CdZnO2 [P3m1, no. 156], (0001)-plane biaxial strain: +2%, cell clamped out of plane by PBE → lowest optical phonon at the zone centre (negative if imaginary) 72.36 cm⁻¹